First-principles data

With isotropic Eliashberg theory in r2SCAN, we obtain for BaAgGe (P6₃/mmc) (spin-orbit: if heavy) an isotropic Eliashberg Tc (r2SCAN, SOC-corrected where applicable) of 0.8 K.
Calculations on the Na₂CaP₄O₁₂ (001) surface (P4/nbm) with r²SCAN yield a surface formation energy of 0.76 J/m².
With r²SCAN, we obtain for CaBiTaO₅ (P2₁) (gap: HSE06, wavelength: 589, thickness: 500) a calculated Kane energy at the minimum direct band gap of 0.85 eV.
Calculations on La₆BO₆N₃ (Cmc2₁) with r²SCAN yield a bulk modulus B of 133 GPa.
Calculations on the (113) surface of La2ZnBi4 (P-4m2) with r²SCAN yield a work function Φ of 4.02 eV.
With r2SCAN's bands fitted to HSE06's (with spin-orbit coupling), we obtain for AgZnGaSe₃ (Cm) an Eg of the adopted band structure in HSE06 with spin-orbit interaction of 1.14 eV.
Experiment gives CdGeP2 (I-42d) a band gap of 1.8 eV. With GW (G0W0 from r2SCAN), we obtain for chalcopyrite CdGeP2 (I-42d) (start: r²SCAN) a calculated bandgap energy of 1.86 eV.
Calculations on Ti₂Al₃ (P4/m) with r2SCAN with the coupling to phonons yield a Sommerfeld constant from r2SCAN with any spin-orbit coupling correction included of 9.21 mJ/(mol K²).
Calculations on La2MgSnO6 (P21/c) with r²SCAN yield a high-frequency dielectric constant ε∞ (r2SCAN) of 4.23.
Calculations on the BaTe₃ (100) surface (P4̄2₁m) with r2SCAN+rVV10 yield an ionization energy of 5.29 eV.
Calculations on Zn₂TeS (I4̄2d) (temperature: 300) with r²SCAN yield a c-axis lattice thermal conductivity at 300 K from the Boltzmann transport equation with r2SCAN of 14.49 W/mK.
With HSE, we obtain for Mg₂CdZnS₄ (I4̄2m) a net magnetization of 0.00 μB per atom.
With r²SCAN, we obtain for Pr₈Ru₃Ir₂ (C2/m) a bulk modulus B of 60 GPa.
With Boltzmann equation in r2SCAN, we obtain for In6WO12 (R-3) a wave-like tunneling fraction of the lattice thermal conductivity at 300 K from the Boltzmann transport equation with r2SCAN of 19.08 %, a κL,max/κL,min at 300 K (r2SCAN, BTE) of 1.26, a lattice thermal conductivity along the least conductive direction at 300 K (BTE, r2SCAN) of 3.23 W/mK, an average phonon linewidth-to-frequency ratio at 300 K from the Boltzmann transport equation with r2SCAN of 3.95 % and an average κL (r2SCAN, 300 K) of 3.51 W/mK.
With r²SCAN, we obtain for Ta₂Rh₃Ge (P6₃/mmc) a calculated density of 13.55 g/cm³, an energy relative to competing phases of 181 meV per atom, an atomization energy per atom of 6.46 eV/atom and a total density of states (TDOS) at EF of 0.60 per eV per atom.
Calculations on Er₂AlS (Cmcm) with HSE yield a mean atomic volume of 22.1 Å³/atom.
Calculations on Ba4MgSi2N6 (Fddd) with HSE yield a calculated bandgap energy of 2.55 eV.
Calculations on SiAs₄Se₈ (C222) with r2SCAN+rVV10 yield a formation energy from the elements of -0.10 eV/atom.
Calculations on ScTe (P63/mmc) with r2SCAN+rVV10 yield a hyperbolic bandwidth of 0.00 eV, a chroma C* of 21, a lightness index L* of 55.6, an a* of 20, a color coordinate b* of 5 and a minimum principal-axis plasma energy ħω_p,min of 1.75 eV.
Experimentally, PbTiO3 (P4mm) has a density of 7.78 g/cm³ (ceramic). Calculations on macedonite (PbTiO₃) with r²SCAN yield a calculated density of 7.60 g/cm³, an energy relative to competing phases of -27 meV per atom and an atomization energy per atom of 5.75 eV/atom.
Calculations on the (111) surface of Hf8C3N2 (C2/m) with r²SCAN yield a work function Φ of 3.43 eV.
Calculations on Bi₂FeGaO₆ (P1) with r2SCAN+U yield a calculated density of 7.95 g/cm³ and an energy relative to competing phases of 20 meV per atom.
With G0W0 from r2SCAN, we obtain for rhodplumsite (Rh₃Pb₂S₂) a G0W0 quasiparticle lifetime of electrons 2 eV above the Fermi level of 5.8 fs, an inelastic mean free path of electrons at 2 eV from one-shot GW of 3.0 nm, an inelastic mean free path of electrons at 5 eV from one-shot GW of 1.4 nm, a G0W0 hole lifetime at 2 eV of 4.0 fs and an inelastic mean free path (IMFP) of 2 eV holes from G₀W₀ of 0.78 nm.
With PBE0, we obtain for ScGaO3 (P-3c1) a mean atomic volume of 10.9 Å³/atom.
With r²SCAN, we obtain for Mg₂PbSiP₄ (I4̄) an aa component of the lattice thermal conductivity tensor at 300 K (BTE with r2SCAN force constants) of 12.96 W/mK, a lattice thermal conductivity along the b axis at 300 K (BTE, r2SCAN) of 12.96 W/mK, a c-axis lattice thermal conductivity at 300 K from the Boltzmann transport equation with r2SCAN of 11.59 W/mK, a phonon mean free path at 50% cumulative lattice thermal conductivity at 300 K (BTE, r2SCAN) of 289.3 nm, an average LTC at 300 K excluding isotope scattering, from r2SCAN Boltzmann transport calculations of 12.68 W/mK and a proportion of heat-carrying phonon scattering due to four-phonon interactions in an r2SCAN BTE calculation at 300 K of 6.5 %.
Calculations on MgCdO₂ (R3̄m) with r²SCAN yield a modulus of rigidity (G) of 77 GPa and an elastic modulus (E) of 198 GPa.
Calculations on Hg₂ZnSe₂S (Cmc2₁) with r2SCAN+rVV10 yield an aa component of the lattice thermal conductivity tensor at 300 K (BTE with r2SCAN force constants) of 0.40 W/mK, a lattice thermal conductivity along the b axis at 300 K (BTE, r2SCAN) of 0.42 W/mK, a c-axis lattice thermal conductivity at 300 K from the Boltzmann transport equation with r2SCAN of 0.59 W/mK, a phonon mean free path at 50% cumulative lattice thermal conductivity at 300 K (BTE, r2SCAN) of 5.8 nm, an average LTC at 300 K excluding isotope scattering, from r2SCAN Boltzmann transport calculations of 0.47 W/mK and a proportion of heat-carrying phonon scattering due to four-phonon interactions in an r2SCAN BTE calculation at 300 K of 40.7 %.
In the lab, Ag2CO3 (P21/m) shows a formation enthalpy of -505.8 kJ/mol, or -0.8737 eV/atom (298 K). With r2SCAN+rVV10, we obtain for Ag₂CO₃ (P2₁/m) a formation energy from the elements of -0.87 eV/atom.
With r²SCAN, we obtain for the HgAuSeF (101) surface (P2₁/m) a surface formation energy of 0.16 J/m².
With Slack's formula on r2SCAN+rVV10's elastic constants, we obtain for MgSb₂Se₄ (C2/m) a phonon thermal conductivity at T = 300 K (Slack model) of 0.5 W/mK.
Calculations on La₂NiP₂ (P6₃/mmc) with r²SCAN yield a mean atomic volume of 22.5 Å³/atom.
With r2SCAN+DMFT at 600 K, paramagnetic, with an assumed rate for phonons, we obtain for BiIrO₄ (P2₁/c) (remark: with mostly assumed scattering) a ρ_DMFT(600 K) of 166 μΩ·cm and a S (DMFT, 600 K) of 9.5 uV/K.